Within PBEsol on r2SCAN geometries, dissolved La in RuTi (space group Pm$\bar{3}$m, cubic) (chemical potentials bounded by the elemental phases or spontaneous vacancy formation, competing compounds not considered) (remark: the same calculation in r2SCAN missed its lab check; this route is in doubt) is found to have a Q (V_Ti mechanism, equilibrium, Ru-rich, from the most stable site) of 4.32 eV and a Q (V_Ti mechanism, equilibrium, Ti-rich, from the most stable site) of 5.83 eV.
Dissolved Cd in TiN (space group Fm-3m) (rich limits set by the pure elements or spontaneous vacancies, ignoring other compounds) was studied in DFT (r2SCAN) (remark: this method missed its lab check), where its Q (V_Ti mechanism, equilibrium, Ti-rich, from the most stable site) equals 5.73 eV, its Q (V_N mechanism, equilibrium, Ti-rich, from the most stable site) equals 5.75 eV, its Q (V_Ti mechanism, equilibrium, N-rich, from the most stable site) equals 3.52 eV and its Q (V_N mechanism, equilibrium, N-rich, from the most stable site) equals 12.40 eV.
Dissolved Rh in TiC (space group Fm-3m) (rich limits set by the pure elements or spontaneous vacancies, ignoring other compounds) was studied in RPBE on r2SCAN geometries (remark: the same calculation in r2SCAN missed its lab check; this route is in doubt), where its Q (V_Ti mechanism, equilibrium, Ti-rich, from the most stable site) equals 8.40 eV and its Q (V_Ti mechanism, equilibrium, C-rich, from the most stable site) equals 7.90 eV.
Dissolved Ni in titanium disilicide (TiSi$_{2}$) (space group Cmcm, orthorhombic) (chemical potentials bounded by the elemental phases or spontaneous vacancy formation, competing compounds not considered) was studied in RPBE on r2SCAN geometries (remark: the same calculation in r2SCAN missed its lab check), where its Q (V_Ti mechanism, equilibrium, Ti-rich, from the most stable site) equals 9.19 eV, its Q (V_Si mechanism, equilibrium, Ti-rich, from the most stable site) equals 1.47 eV, its Q (V_Ti mechanism, equilibrium, Si-rich, from the most stable site) equals 5.74 eV and its Q (V_Si mechanism, equilibrium, Si-rich, from the most stable site) equals 2.16 eV.
Dissolved Cr in Ti5Si3 (space group P63/mcm) (rich limits set by the pure elements or spontaneous vacancies, ignoring other compounds) was studied in optB86b-vdW on r2SCAN geometries (remark: the same calculation in r2SCAN missed its lab check), where its Q (V_Ti mechanism, equilibrium, Ti-rich, from the most stable site) equals 5.81 eV and its Q (V_Ti mechanism, equilibrium, Si-rich, from the most stable site) equals 4.57 eV.